Computed values

According to DFT (PBEsol), Ag3Cu3Bi2 [Pmm2] has a DOS near EF (about ±0.2 eV) of 0.406 states/eV per atom. According to WC, a sheet of SnSeTe (on the lattice of MoSeTe) (remark: doubtful) has a DOS near EF (about ±0.2 eV) of 0.475 states/eV per atom. At the r2SCAN meta-GGA level, TiNiAl2 [I4/mmm] shows a DOS near EF (about ±0.2 eV) of 0.639 states/eV per atom, an average band velocity magnitude at EF of 3.189 10⁵ m/s, a degree of spin polarisation around EF of 47.79 % and a largest on-site spin moment of 1.183 μ_B. At the r2SCAN meta-GGA level, NbSiC2 [P3m1] shows a DOS near EF (about ±0.2 eV) of 0.572 states/eV per atom and an average band velocity magnitude at EF of 3.032 10⁵ m/s. According to DFT (PBEsol), Sb [Im-3m] has a DOS near EF (about ±0.2 eV) of 0.605 states/eV per atom. According to DFT (PBEsol), Ti3Co3Ge2Si [P-6] has a DOS near EF (about ±0.2 eV) of 0.765 states/eV per atom. According to rSCAN, AuSn3 [Pm-3m] (remark: doubtful) has a DOS near EF (about ±0.2 eV) of 0.373 states/eV per atom. According to r2SCAN+D4, 6R-CaSi2 [R-3m] has a DOS near EF (about ±0.2 eV) of 0.147 states/eV per atom. According to DFT (PBE), Pb2TiRuO6 [Pmm2] (in the unit cell of Ba2TiRuO6) has a DOS near EF (about ±0.2 eV) of 0.359 states/eV per atom. At the revTPSS level, FeCoNi [Imm2] (+3% [010] uniaxial strain) shows a DOS near EF (about ±0.2 eV) of 0.993 states/eV per atom, an average band velocity magnitude at EF of 2.721 10⁵ m/s, a degree of spin polarisation around EF of -63.24 % and a largest on-site spin moment of 2.485 μ_B. According to DFT-LDA, BaSc4Si3 [P4/mmm] has a DOS near EF (about ±0.2 eV) of 0.768 states/eV per atom. At the r2SCAN meta-GGA level, TaWSe3Te [P3m1] (+2% [1-100] uniaxial strain) shows a DOS near EF (about ±0.2 eV) of 0.502 states/eV per atom. According to r2SCAN meta-GGA, Ir [Im-3m] has a DOS near EF (about ±0.2 eV) of 1.072 states/eV per atom, a degree of spin polarisation around EF of -25.46 %, a largest on-site spin moment of 0.743 μ_B and a total energy with respect to the face-centered cubic phase of 621.0 meV per atom. According to DFT-LDA, hcp Al has a DOS near EF (about ±0.2 eV) of 0.405 states/eV per atom and an average band velocity magnitude at EF of 15.11 10⁵ m/s. According to DFT (PBE), AuCu4Al5 [C2/m] has a DOS near EF (about ±0.2 eV) of 0.217 states/eV per atom. According to DFT-LDA, Al2Ni [P-3m1] has a DOS near EF (about ±0.2 eV) of 0.372 states/eV per atom and an average band velocity magnitude at EF of 6.457 10⁵ m/s. According to TPSS, Ta2N [I41/amd] has a DOS near EF (about ±0.2 eV) of 0.389 states/eV per atom. According to revPBE, a sheet of NbSnSe2Te2 (+4.8% biaxial strain in its plane) has a DOS near EF (about ±0.2 eV) of 0.448 states/eV per atom. According to LDA+SOC, YAlGe [Cmcm] has a DOS near EF (about ±0.2 eV) of 0.279 states/eV per atom. At the DFT-LDA level, TiS2 [P-3m1] (ε_biax = +1.5% in the (0001) plane) (remark: doubtful) shows a DOS near EF (about ±0.2 eV) of 0.186 states/eV per atom. According to DFT (PBEsol), GaAlNAs [P3m1] (remark: doubtful) has a DOS near EF (about ±0.2 eV) of 0.144 states/eV per atom and an average band velocity magnitude at EF of 4.380 10⁵ m/s. According to r2SCAN meta-GGA, MnCo4Ni3 [P-4m2] has a DOS near EF (about ±0.2 eV) of 0.720 states/eV per atom, a degree of spin polarisation around EF of -57.14 % and a largest on-site spin moment of 3.299 μ_B. At the revPBE level, CuO [P42/mmc] shows a DOS near EF (about ±0.2 eV) of 0.550 states/eV per atom and an average band velocity magnitude at EF of 3.006 10⁵ m/s. At the GFN1-xTB (tight binding) level, Ge2Si2C [R3m] shows a DOS near EF (about ±0.2 eV) of 0.148 states/eV per atom.